Simulation summary

MnCo5Ga2 [P4/mmm, No. 123] by DFT (r2SCAN) → net magnetic moment 1.3 μB/atom
In3AsTeSe2 [Cm, No. 8] by r2SCAN+rVV10 → density 5.39 g/cm³, energy above competing phases 22 meV/atom, cohesive energy 3.20 eV/atom